First-principles data

According to rVV10, Mg substituting for Pt (next to 3 Pt and 3 Te) in Pt2Te3 (C2/m) (1 in 12) has an energy of substitution of 0.22 eV. At the r²SCAN level, substitutional Fe on the Ru site in tetragonal scandium ruthenium silver carbide Sc$_{2}$RuAgC (P4/mmm, tetragonal) (site fraction 1/6) shows an energy of substitution of 0.48 eV. According to HSE06, substitutional Cl on the Se site in tetragonal palladium mercury selenide Pd$_{5}$HgSe (P4/mmm, tetragonal) (site fraction 1/4) (remark: doubtful: it includes the strain energy of another functional's geometry) has an energy of substitution of 2.06 eV. According to SevenNet-0 (machine-learned potential), W substituting for Ga in zinc-blende GaP (F-43m) (1 in 16) has an energy of substitution of 1.97 eV. At the HSE06 level, substitutional Co on the Be site in zinc-blende BeS (F$\bar{4}$3m, cubic) (site fraction 1/27) (remark: doubtful: it includes the strain energy of another functional's geometry) shows an energy of substitution of 0.85 eV. According to HSE06, substitutional Mn on the Ti site in cubic intermetallic ZrTiMoIr (F$\bar{4}$3m, cubic) (site fraction 1/8) has an energy of substitution of 1.39 eV. At the r²SCAN level, substitutional Pb on the Pd site in cubic palladium selenide PdSe$_{2}$ (Pa$\bar{3}$, cubic) (site fraction 1/8) shows an energy of substitution of 0.49 eV. At the r²SCAN+rVV10 level, substitutional Hg on the Cu site in monoclinic copper cadmium aluminum telluride CuCdAlTe$_{3}$ (Cm, monoclinic) (site fraction 1/6) (remark: doubtful: it includes the strain energy of another functional's geometry) shows an energy of substitution of 1.12 eV. At the HSE06 level, substitutional Y on the Ba site in SrSi2-type BaSi$_{2}$ (site fraction 1/8) (remark: doubtful: it includes the strain energy of another functional's geometry) shows an energy of substitution of 0.49 eV. According to HSE06, substitutional P on the N site in cubic AtH$_{4}$N (P$\bar{4}$3m, cubic) (site fraction 1/8) has an energy of substitution of 2.08 eV. According to BEEF-vdW, substitutional Mg on the Ca site in monoclinic calcium tungsten oxide CaWO$_{4}$ (C2/c, monoclinic) (site fraction 1/4) has an energy of substitution of 2.35 eV. At the r²SCAN level, Ti substituting for As in Fr2NaAsBr6 (Fm-3m) (1 in 4) (remark: doubtful: the run may have ended in a false, metastable or unconverged electronic or spin state) shows an energy of substitution of -3.75 eV. At the AM05 level, substitutional As on the Se site (site 2 of 9) in a sheet of HfSSe$_{9}$Sn$_{4}$ (site fraction 1/18) (remark: doubtful: it includes the strain energy of another functional's geometry) shows an energy of substitution of 2.09 eV. At the HSE06 level, substitutional Ti on the Ta site in orthorhombic tantalum cobalt silicide TaCoSi (Pnma, orthorhombic) (site fraction 1/8) shows an energy of substitution of -0.23 eV. At the r²SCAN level, substitutional Hf on the Au site in alpha-AuTi (site fraction 1/16) shows an energy of substitution of 1.61 eV. At the HSE06 level, Bi substituting for Mg (site 2 of 3) in Mg3Cd3SSe5 (Cm) (1 in 9) (remark: doubtful: it includes the strain energy of another functional's geometry) shows an energy of substitution of 3.78 eV.